## gas-phase dissociative ionization e⁻ + Si(O)MeCl → SiMeCl + O⁺ + 2 e⁻
B2GP-PLYP-D3(BJ)//ωB97X-D3(BJ) results
remark: not checked against measurements
thermochemical threshold energy at 0 K: 19.80 eV

## reaction GaH3(CO)(g) + e⁻ → GaH2(CO)⁺(g) + H⁻(g) + e⁻
PBE0-D3(BJ)//ωB97X-D3(BJ) results
remark: not checked against measurements
thermochemical threshold energy at 0 K: 9.30 eV

## the gas-phase dissociative electron attachment e⁻ + SnF4(OMe2) → SnF3(OMe2) + F⁻
PBE0-D3(BJ)//ωB97X-D3(BJ) results
remark: not checked against measurements
thermochemical threshold energy at 0 K: 1.36 eV

## reaction NiCl2(OH2)(g) + e⁻ → NiCl(OH2)⁺(g) + Cl⁻(g) + e⁻
ωB97M-V//ωB97X-D3(BJ) results
remark: not checked against measurements
thermochemical threshold energy at 0 K: 7.81 eV

## gas-phase dissociative electron attachment e⁻ + InMe(hfac) → InMe + hfac⁻, hfac: hexafluoroacetylacetonato
PBE0-D3(BJ)//ωB97X-D3(BJ) results
remark: not checked against measurements
thermochemical threshold energy at 0 K: -1.26 eV

## gas-phase dissociative electron attachment e⁻ + InBr3(NHMe2) → InBr3⁻ + HNMe2
r2SCAN-D4//ωB97X-D3(BJ) results
remark: not checked against measurements
thermochemical threshold energy at 0 K: -1.12 eV

## the gas-phase dissociative electron attachment e⁻ + TaCl5(NH3) → TaCl5⁻ + NH3
B2GP-PLYP-D3(BJ)//ωB97X-D3(BJ) results
remark: not checked against measurements
thermochemical threshold energy at 0 K: -1.23 eV

## gas-phase dissociative electron attachment e⁻ + Si(NH2)(NMe2)3 → Si(NH2)(NMe2)2 + NMe2⁻
B2GP-PLYP-D3(BJ)//ωB97X-D3(BJ) results
remark: not checked against measurements
thermochemical threshold energy at 0 K: 3.75 eV

## gas-phase ion-pair formation e⁻ + HfCp2Cl2 → HfCpCl2⁺ + Cp⁻ + e⁻
PBE0-D3(BJ)//ωB97X-D3(BJ) results
remark: not checked against measurements
thermochemical threshold energy at 0 K: 8.87 eV

## Zr(OH) + F⁺ + 2e⁻ channel in the electron ionization of gas-phase ZrF(OH)
CCSD(T)//ωB97X-D3(BJ) results
remark: not checked against measurements; a ground state's spin is unsure
thermochemical threshold energy at 0 K: 23.85 eV

## gas-phase dissociative ionization e⁻ + AlMe2(StBu) → AlMe(StBu) + CH3⁺ + 2 e⁻
PBE0-D3(BJ)//ωB97X-D3(BJ) results
remark: not checked against measurements
thermochemical threshold energy at 0 K: 13.30 eV

## gas-phase dissociative ionization e⁻ + In(dmae) → In + dmae⁺ (rearranged) + 2 e⁻, dmae: 2-dimethylaminoethoxo
r2SCAN-D4//ωB97X-D3(BJ) results
remark: not checked against measurements
thermochemical threshold energy at 0 K: 8.77 eV